Relaxed structures from a DFT study of P substituting for Si at the coincidence interface of Si-terminated CoSi2(111) with bcc Ta(110)

They can include metastable forms and reference structures, such as a clean host or a free molecule. Learned potentials proposed many of the starting structures, and made any amorphous part.

A periodic cell (Co40PSi79Ta64), relaxed in r2SCAN with the first 46 atoms held:
184
Lattice="-7.5171 6.51 0 -11.2757 -6.51 0 -0.9638 0.3663 21.6601" pbc="T T T"
Co -14.222 -3.535 0.444
Co -8.584 -0.28 0.444
Si -12.315 -4.67 0.644
Si -6.677 -1.415 0.644
Si -8.768 -4.629 0.677
Si -3.13 -1.374 0.677
Si -12.531 1.862 0.696
Si -6.893 5.117 0.696
Si -10.67 -1.389 0.8
Si -14.338 -1.29 0.833
Si -5.032 1.866 0.8
Si -8.7 1.965 0.833
Ta -9.664 -2.753 18.799
Ta -4.026 0.502 18.799
Ta -12.078 1.443 18.819
Ta -6.44 4.698 18.819
Ta -12.563 -4.245 18.931
Ta -6.924 -0.99 18.931
Ta -17.401 0.978 18.903
Ta -14.606 2.638 18.903
Ta -11.763 4.233 18.903
Ta -8.968 5.893 18.903
Ta -15.198 -3.142 18.991
Ta -12.2 -1.425 18.959
Ta -14.822 -0.315 18.952
Ta -9.559 0.113 18.991
Ta -6.562 1.83 18.959
Ta -9.183 2.94 18.952
Si -11.538 -5.493 20.914
Si -13.61 -2.161 20.919
Si -5.9 -2.238 20.914
Si -7.972 1.094 20.919
Si -15.421 1.192 20.938
Si -9.783 4.447 20.938
Si -9.727 -1.806 21.067
Si -11.273 0.977 21.098
Si -4.089 1.449 21.067
Si -5.635 4.232 21.098
Co -11.519 -3.186 21.329
Co -5.881 0.069 21.329
Co -7.893 -3.146 21.434
Co -13.409 0.112 21.387
Co -2.255 0.109 21.434
Co -7.771 3.367 21.387
Co -17.198 -0.037 21.517
Co -11.56 3.218 21.517
Si -10.673 -3.491 2.183
Si -6.949 -3.497 2.17
Si -16.327 -0.262 2.224
Si -12.577 -0.227 2.231
Si -5.034 -0.232 2.183
Si -1.313 -0.239 2.172
Si -10.694 3 2.223
Si -6.939 3.027 2.233
Si -14.585 -3.428 2.572
Si -8.954 -0.177 2.568
Co -8.831 -4.581 2.945
Co -12.617 -4.518 2.871
Co -6.98 -1.26 2.859
Co -3.195 -1.318 2.95
Co -12.608 1.937 2.965
Co -6.971 5.191 2.96
Co -10.787 -1.352 3.067
Co -14.462 -1.258 3.123
Co -5.142 1.908 3.068
Co -8.833 1.997 3.112
Si -10.733 -5.658 3.712
Si -8.825 -2.42 3.749
Si -5.096 -2.398 3.71
Si -3.195 0.839 3.772
Si -14.471 0.896 3.833
Si -8.84 4.153 3.824
Si -12.618 -2.389 3.904
Si -10.768 0.891 3.861
Si -6.98 0.87 3.875
Si -5.128 4.149 3.858
Si -12.614 -4.57 5.224
Si -6.965 -1.302 5.208
Si -8.818 -4.592 5.253
Si -3.19 -1.322 5.267
Si -12.622 1.924 5.297
Si -6.99 5.178 5.289
Si -14.488 -1.286 5.411
Si -10.759 -1.283 5.351
Si -8.866 1.969 5.392
Si -5.121 1.974 5.356
Co -10.759 -5.688 5.999
Co -8.799 -2.355 6.023
Co -5.115 -2.421 5.997
Co -3.176 0.904 6.065
Co -12.61 -2.438 6.25
Co -6.99 0.833 6.197
Co -14.49 0.89 6.169
Co -10.749 0.87 6.175
Co -8.857 4.138 6.152
Co -5.112 4.141 6.165
Si -10.635 -3.516 6.542
Si -5.025 -0.248 6.606
Si -14.553 -3.465 6.939
Si -7.002 -3.452 6.88
Si -16.408 -0.177 6.893
Si -12.634 -0.203 6.95
Si -8.895 -0.218 6.915
Si -1.369 -0.212 6.886
Si -10.765 3.064 6.881
Si -6.993 3.058 6.928
Si -10.876 -5.665 8.286
Si -5.197 -2.438 8.267
Si -8.929 -2.331 8.273
Si -3.285 0.927 8.329
Si -10.786 0.905 8.448
Si -14.562 0.969 8.435
Si -7.225 0.988 8.413
Si -8.918 4.194 8.417
Si -5.167 4.191 8.433
Si -12.901 -2.287 8.475
Co -10.995 -3.421 8.673
Co -5.371 -0.231 8.768
Co -12.64 -0.188 9.343
Co -16.492 -0.033 9.263
Co -7 3.067 9.329
Co -10.836 3.178 9.252
Co -14.666 -3.412 9.443
Co -7.122 -3.389 9.389
Co -8.951 -0.186 9.428
Co -1.489 -0.195 9.386
Si -9.258 -4.299 9.676
Si -10.796 -1.522 9.702
Si -3.585 -1.092 9.684
Si -5.179 1.72 9.713
Si -12.635 1.984 9.84
Si -6.992 5.237 9.836
Si -12.568 -4.43 9.859
P -6.916 -1.169 9.949
Si -14.637 -1.095 9.861
Si -8.98 2.125 9.855
Ta -10.978 -3.447 11.782
Ta -13.615 -2.351 11.842
Ta -8.327 -1.905 11.818
Ta -5.347 -0.205 11.773
Ta -18.871 0.236 11.821
Ta -2.704 1.344 11.819
Ta -13.233 3.472 11.84
Ta -16.289 -1.061 11.873
Ta -13.444 0.533 11.878
Ta -7.984 0.917 11.866
Ta -10.653 2.206 11.873
Ta -7.813 3.787 11.868
Ta -10.862 -0.579 11.971
Ta -15.973 1.738 11.953
Ta -5.242 2.666 11.98
Ta -10.334 4.992 11.976
Ta -12.494 -4.308 14.188
Ta -9.677 -2.681 14.211
Ta -12.275 -1.47 14.231
Ta -6.858 -1.057 14.196
Ta -14.855 -0.254 14.245
Ta -4.039 0.572 14.214
Ta -17.439 0.971 14.211
Ta -12.033 1.375 14.241
Ta -6.637 1.785 14.244
Ta -14.603 2.616 14.232
Ta -9.216 3.004 14.248
Ta -11.802 4.222 14.226
Ta -6.395 4.63 14.238
Ta -8.961 5.878 14.233
Ta -15.063 -3.09 14.251
Ta -9.428 0.166 14.256
Ta -11.112 -3.501 16.524
Ta -8.263 -1.867 16.543
Ta -5.473 -0.247 16.526
Ta -18.834 0.172 16.531
Ta -13.452 0.553 16.549
Ta -2.622 1.391 16.543
Ta -16.022 1.798 16.536
Ta -13.201 3.424 16.534
Ta -7.813 3.811 16.55
Ta -10.383 5.054 16.538
Ta -13.679 -2.281 16.586
Ta -16.251 -1.052 16.561
Ta -10.86 -0.654 16.564
Ta -8.042 0.973 16.588
Ta -10.614 2.204 16.564
Ta -5.221 2.601 16.564

A periodic cell (Co40PSi79Ta64), relaxed in r2SCAN with the first 46 atoms held:
184
Lattice="-7.5171 6.51 0 -11.2757 -6.51 0 -0.9638 0.3663 21.6601" pbc="T T T"
Co -14.222 -3.535 0.444
Co -8.584 -0.28 0.444
Si -12.315 -4.67 0.644
Si -6.677 -1.415 0.644
Si -8.768 -4.629 0.677
Si -3.13 -1.374 0.677
Si -12.531 1.862 0.696
Si -6.893 5.117 0.696
Si -10.67 -1.389 0.8
Si -14.338 -1.29 0.833
Si -5.032 1.866 0.8
Si -8.7 1.965 0.833
Ta -9.664 -2.753 18.799
Ta -4.026 0.502 18.799
Ta -12.078 1.443 18.819
Ta -6.44 4.698 18.819
Ta -12.563 -4.245 18.931
Ta -6.924 -0.99 18.931
Ta -17.401 0.978 18.903
Ta -14.606 2.638 18.903
Ta -11.763 4.233 18.903
Ta -8.968 5.893 18.903
Ta -15.198 -3.142 18.991
Ta -12.2 -1.425 18.959
Ta -14.822 -0.315 18.952
Ta -9.559 0.113 18.991
Ta -6.562 1.83 18.959
Ta -9.183 2.94 18.952
Si -11.538 -5.493 20.914
Si -13.61 -2.161 20.919
Si -5.9 -2.238 20.914
Si -7.972 1.094 20.919
Si -15.421 1.192 20.938
Si -9.783 4.447 20.938
Si -9.727 -1.806 21.067
Si -11.273 0.977 21.098
Si -4.089 1.449 21.067
Si -5.635 4.232 21.098
Co -11.519 -3.186 21.329
Co -5.881 0.069 21.329
Co -7.893 -3.146 21.434
Co -13.409 0.112 21.387
Co -2.255 0.109 21.434
Co -7.771 3.367 21.387
Co -17.198 -0.037 21.517
Co -11.56 3.218 21.517
Si -10.669 -3.492 2.182
Si -6.947 -3.496 2.171
Si -16.324 -0.262 2.224
Si -12.575 -0.231 2.231
Si -5.03 -0.238 2.18
Si -1.309 -0.242 2.169
Si -10.684 2.99 2.225
Si -6.936 3.023 2.231
Si -14.59 -3.441 2.57
Si -8.95 -0.184 2.57
Co -8.828 -4.58 2.947
Co -12.613 -4.518 2.866
Co -6.974 -1.26 2.871
Co -3.189 -1.326 2.945
Co -12.605 1.932 2.96
Co -6.967 5.188 2.959
Co -10.783 -1.354 3.069
Co -14.461 -1.268 3.118
Co -5.148 1.898 3.074
Co -8.82 1.984 3.124
Si -10.729 -5.66 3.708
Si -5.09 -2.407 3.705
Si -8.826 -2.423 3.759
Si -3.185 0.832 3.758
Si -14.47 0.889 3.823
Si -8.83 4.144 3.819
Si -12.615 -2.392 3.898
Si -10.765 0.888 3.858
Si -6.975 0.864 3.918
Si -5.126 4.144 3.856
Si -12.601 -4.568 5.215
Si -6.966 -1.313 5.217
Si -8.815 -4.597 5.256
Si -3.17 -1.344 5.25
Si -12.624 1.914 5.292
Si -6.986 5.173 5.288
Si -14.485 -1.3 5.404
Si -10.754 -1.288 5.352
Si -8.848 1.953 5.407
Si -5.114 1.97 5.356
Co -10.755 -5.694 5.996
Co -8.795 -2.357 6.043
Co -5.117 -2.436 5.991
Co -3.157 0.898 6.044
Co -12.602 -2.439 6.242
Co -14.489 0.87 6.155
Co -10.745 0.875 6.17
Co -8.851 4.122 6.151
Co -5.107 4.128 6.165
Co -6.968 0.815 6.3
Si -4.979 -0.277 6.531
Si -10.632 -3.526 6.551
Si -14.538 -3.467 6.928
Si -7.001 -3.48 6.879
Si -16.409 -0.191 6.888
Si -12.629 -0.208 6.944
Si -8.919 -0.227 6.917
Si -1.364 -0.222 6.88
Si -10.776 3.07 6.889
Si -6.989 3.068 6.926
Si -10.881 -5.669 8.284
Si -5.252 -2.402 8.278
Si -8.895 -2.322 8.312
Si -3.273 0.942 8.309
Si -14.567 0.937 8.421
Si -10.807 0.932 8.441
Si -8.938 4.192 8.411
Si -5.173 4.162 8.437
Si -12.887 -2.291 8.469
P -7.264 0.97 8.451
Co -5.41 -0.134 8.648
Co -10.976 -3.418 8.684
Co -12.642 -0.193 9.337
Co -16.508 -0.067 9.255
Co -7.032 3.008 9.309
Co -10.879 3.229 9.259
Co -7.129 -3.458 9.39
Co -14.65 -3.412 9.441
Co -1.506 -0.207 9.381
Co -8.969 -0.119 9.411
Si -9.26 -4.33 9.676
Si -10.788 -1.509 9.7
Si -3.675 -1.038 9.679
Si -5.157 1.723 9.727
Si -12.634 1.977 9.842
Si -7.004 5.201 9.829
Si -12.56 -4.437 9.852
Si -6.914 -1.196 9.876
Si -14.637 -1.106 9.857
Si -9.036 2.174 9.889
Ta -10.981 -3.444 11.778
Ta -13.618 -2.344 11.846
Ta -8.349 -1.895 11.821
Ta -5.357 -0.188 11.801
Ta -18.871 0.233 11.806
Ta -2.707 1.349 11.811
Ta -13.244 3.491 11.826
Ta -16.291 -1.054 11.873
Ta -13.457 0.537 11.874
Ta -7.992 0.923 11.862
Ta -10.676 2.213 11.896
Ta -7.823 3.798 11.879
Ta -10.347 4.996 11.946
Ta -10.884 -0.57 11.969
Ta -15.979 1.74 11.959
Ta -5.255 2.679 11.979
Ta -12.499 -4.306 14.185
Ta -9.683 -2.678 14.209
Ta -12.281 -1.468 14.235
Ta -6.866 -1.05 14.195
Ta -14.861 -0.249 14.246
Ta -4.045 0.579 14.211
Ta -17.447 0.973 14.21
Ta -12.043 1.379 14.246
Ta -6.645 1.789 14.241
Ta -14.61 2.623 14.232
Ta -9.224 3.013 14.25
Ta -11.808 4.232 14.215
Ta -6.401 4.635 14.239
Ta -8.97 5.88 14.221
Ta -15.068 -3.086 14.25
Ta -9.436 0.172 14.255
Ta -11.115 -3.5 16.523
Ta -8.265 -1.863 16.543
Ta -5.476 -0.244 16.526
Ta -18.84 0.173 16.528
Ta -13.456 0.557 16.55
Ta -2.626 1.392 16.539
Ta -16.026 1.8 16.536
Ta -13.203 3.429 16.533
Ta -7.816 3.813 16.549
Ta -10.385 5.058 16.536
Ta -13.683 -2.28 16.586
Ta -16.255 -1.049 16.561
Ta -10.863 -0.652 16.565
Ta -8.045 0.976 16.589
Ta -10.617 2.208 16.564
Ta -5.224 2.604 16.565
